Simulation summary

Compound  System  Method  Remark  Atomic spin population (Voronoi partitioning) [electrons]
4H-carborundum  defect pair of substitutional N on the C site and substitutional S on the C site, 4H polytype, charge 0, spin 1/2, on the hexagonal site of C and the quasi-cubic site of C, about Cs symmetry, nucleus: Si with 3 C at 1.84 Å and 1 S at 2.33 Å, with the most spin  PBEsol on HSE06 geometries  probably depends on the cell's size  0.179